Computed values

LDA on r2SCAN+rVV10 geometries predicts that a shorted capacitor of tetragonal (P4mm) PbZr0.5Ti0.5O3 (001) between Rh-ended RhAl(001) electrodes (16 cation planes thick, ending in (Zr,Ti)O2 below and PbO above, ordered alloy, CsCl-type RhAl strained to fit the film, abrupt single-domain model, at the top electrode) (remark: the same calculation in r2SCAN+rVV10 missed its lab check; the electrode is strained by up to 5.2%; a band edge is near the Fermi level in r2SCAN+rVV10, so carriers may spill into the film; includes any change in the interface's bonding) has a ΔΦ$_B$ for electrons (P away from electrode − P toward electrode) of 0.55 eV.